Computed values

Ta3TiV2C6 (space group P3m1, trigonal)
functional: GGA-PBEsol
N(E) within ~0.4 eV of EF: 0.401 states/eV per atom

InGa2Al5N8 (space group C222, orthorhombic), neutral H(i) defect, 32-atom cell
functional: HSE
calculated largest Eg near the Fermi energy: 3.467 eV
calculated energy of the lowest unoccupied state relative to the highest occupied state: 0.000 eV